Computed values

r2SCAN+D3(BJ) run on InSeF (C2/m) finished: m_e* = 0.25 m_e
PBE0+SOC run on stannite Cu2HgSiTe4, -0.8% [100] uniaxial strain finished: theoretical minimum direct band gap = 1.275 eV, strain energy = 0.238 meV/atom, uniaxial stress (tension positive) = -0.338 GPa